DFT results

compound	system	theory	remark	result
bare Cu(111) slab	reaction [C5H7O2]* + Ru(chd)(CO)3 → [C5H7O2]Ru(chd)(CO)2* + CO (Ru(chd)(CO)3 = tricarbonyl(1,3-cyclohexadiene)ruthenium) at a full inhibitor layer of acetylacetone (enol) (bound by Hacac → C5H7O2* + ½ H2; 2.7 per nm²), 1.48 nm² surface unit cell, gas-phase pressure of 10 Pa	transition-state theory on rev-vdW-DF2//r²SCAN+rVV10	not checked against measurements; a structure isn't fully relaxed; from a constrained structure, not a true saddle; the final products' energy is unknown; with estimated vibrations	log10 of the net rate per site in s⁻¹, ignoring competing reactions (150 °C) -22.4; log10 of the net rate per site in s⁻¹, ignoring competing reactions (250 °C) -18.2; log10 of the net rate per site in s⁻¹, ignoring competing reactions (350 °C) -15.3
fluorine-functionalized amorphous Al2O3 at a coverage of 7.2 F/nm²	reaction Hf(NMe2)4 → Hf(NMe2)3* + NMe2* (Hf(NMe2)4 = tetrakis(dimethylamido)hafnium) at a full inhibitor layer of aniline (bound by aniline → aniline*; 0.9 per nm²), 1.11 nm² periodic slab model	rev-vdW-DF2//r²SCAN+rVV10	not checked against measurements; in the adsorbed product the ligand only bridges to the surface; one patch of a glass that a learned potential made; the slab has a lower form	reaction energy (from the separated reactants to the adsorbed products) -1.51 eV
bare W(110) slab	reaction [C4H9S]* + HfCl4 → Cl* + [C4H9S]HfCl3 at a full inhibitor layer of butanethiol (bound by BuSH → C4H9S* + ½ H2; 6.1 per nm²), 1.48 nm² surface unit cell, gas-phase pressure of 10 Pa	transition-state theory on r²SCAN+rVV10	not checked against measurements; from a constrained structure, not a true saddle; the final products' energy is unknown; the top may be a constrained point on the way into the layer; with estimated vibrations	log10 of the net rate per site in s⁻¹, ignoring competing reactions (150 °C) -44.6; log10 of the net rate per site in s⁻¹, ignoring competing reactions (250 °C) -36.2; log10 of the net rate per site in s⁻¹, ignoring competing reactions (350 °C) -30.6
bare Ru(0001)	reaction MeSO3H → O3SMe* + H* (by O-H scission; MeSO3H = methanesulfonic acid), 1.01 nm² cell	rev-vdW-DF2//r²SCAN+rVV10	not checked against measurements	reaction energy (from the separated reactants to the adsorbed products) -2.37 eV
a-HfO2 with a surface OH coverage of 6.7 per nm²	(cyclopentadienyl)tris(dimethylamido)hafnium adsorbed on a full inhibitor layer of 1,2,4-triazole (bound by triazole + OH* → C2H2N3* + H2O; 4.2 per nm²), less one molecule per cell,, 1.19 nm² surface unit cell, gas-phase pressure of 10 Pa	transition-state theory on rev-vdW-DF2//r²SCAN+rVV10	not checked against measurements; one patch of a glass that a learned potential made; with estimated vibrations	log10 of the equilibrium fractional coverage by the intact molecule, ignoring reactions (250 °C) -7.7
a-MoO3 with 4.1 OH/nm² (Mo native oxide model)	reaction Mo(PhEt)2 → C16H19Mo* + H* (by C-H scission; Mo(PhEt)2 = bis(ethylbenzene)molybdenum), 1.46 nm² periodic slab model	optB88-vdW//r²SCAN+rVV10	not checked against measurements; one patch of a glass that a learned potential made	reaction energy (from the separated reactants to the adsorbed products) -1.11 eV
bare (100) face of TiN	reaction [C6H6N]* + GaMe3 → Me* + [C6H6N]GaMe2 (GaMe3 = trimethylgallium) at a full inhibitor layer of aniline (bound by aniline → C6H6N* + ½ H2; 4.5 per nm²), 1.78 nm² periodic slab model	r²SCAN+rVV10	not checked against measurements	reaction energy (from the separated reactants to the adsorbed products) 1.29 eV; reaction energy (from the separated reactants to the separated products) 1.33 eV
bare Mo(110)	reaction Mo(CO)6 → Mo(CO)5* + CO* at a full inhibitor layer of 3-hexyne (bound by hexyne → C6H9* + ½ H2; 3.3 per nm²), 1.54 nm² cell, gas at 10 Pa	transition-state theory on rev-vdW-DF2//r²SCAN+rVV10	not checked against measurements; an unconfirmed saddle; with estimated vibrations	Arrhenius activation energy of the reaction from the adsorbed state (250 °C) 1.86 eV; log10 of the rate constant of the reaction from the adsorbed state in s⁻¹ (250 °C) -8.9; log10 of the reverse rate constant in s⁻¹ (250 °C) -9.2; log10 of the reaction probability per collision (250 °C) -22.7
methylated amorphous SiO2 (a model of SiOCH), with 2.8 Si-CH3 and 1.4 OH per nm², carrying the product of Mo(CO)6 → Mo(CO)5* + CO	reaction Mo(CO)5* + H2 → Mo(CO)4(H2)* + CO, 1.45 nm² periodic slab model	HSE06-D3(BJ)//r²SCAN+rVV10	not checked against measurements; one patch of a glass that a learned potential made; the slab may have a lower form	reaction energy (from the separated reactants to the adsorbed products) 0.87 eV; reaction energy (from the separated reactants to the separated products) 1.12 eV; desorption energy of the gaseous product 0.24 eV
bare Pt(111) slab	reaction Ru(tmm)(CO)3 → Ru(tmm)(CO)3* (between the inhibitors; Ru(tmm)(CO)3 = tricarbonyl(trimethylenemethane)ruthenium) at a full inhibitor layer of pyridine (bound by pyridine → C5H4N* + ½ H2; 4.2 per nm²), less one molecule per cell,, 1.67 nm² periodic slab model	r²SCAN+rVV10	not checked against measurements; the inhibitors move aside, over an unknown barrier; the top may be a constrained point on the way into the layer	transition-state energy (relative to the separated reactants) 0.06 eV; activation barrier (from the adsorbed state) 0.67 eV
amorphous InGaZnO4 with 6.9 OH per nm²	reaction O-H* + Hf(OtBu)4 → O-Hf(OtBu)3* + tBuOH (Hf(OtBu)4 = tetrakis(tert-butoxo)hafnium), 2.33 nm² cell	r²SCAN+rVV10	one patch of a glass that a learned potential made; the slab has a lower form	Bader charge of the reacting H atom at the transition state 0.63 e; Bader charge of the reacting Hf atom at the transition state 2.70 e
bare Rh(111) slab	full inhibitor layer of aniline (bound by aniline → C6H6N* + ½ H2), surface cell area 0.99 nm², 3.0 molecules nm⁻²	RPBE//r²SCAN+rVV10	r2SCAN+rVV10 missed its lab check on layers' densities and losses; its electronic state is in doubt	mean reaction energy per molecule 0.70 eV